First-principles data

According to DFT-LDA, an ultrathin sheet of TaWTe4 (remark: doubtful: it includes the strain energy of another functional's geometry) has a formation energy per atom of -0.08 eV per atom.